Within r2SCAN + spin-orbit coupling + Boltzmann transport with a constant mean free path, Rh3Se8 in R-3 (r2SCAN structure) (remark: not checked against measurements) is found to have a transverse orbital magnetoresistance Δρ/ρ (averaged over three axes, with field times mean free path at 100 T nm) of 0.62 %, a transverse orbital magnetoresistance Δρ/ρ (averaged over three axes, with field times mean free path at 1000 T nm) of 31 %, a longitudinal orbital magnetoresistance Δρ/ρ (averaged over three axes, with field times mean free path at 100 T nm) of 0.42 % and a longitudinal orbital magnetoresistance Δρ/ρ (averaged over three axes, with field times mean free path at 1000 T nm) of 12 %. Within DD-PBE0, an O vacancy in amorphous In-Ga-Zn oxide (In:Ga:Zn = 5:1:6) (162-atom sample no. 4) (remark: a learned potential made the glass; not checked against measurements; corrected for the glass's own relaxation) is found to have a transition level below conduction band (+2/0, between each charge's most stable site) of 0.01 eV.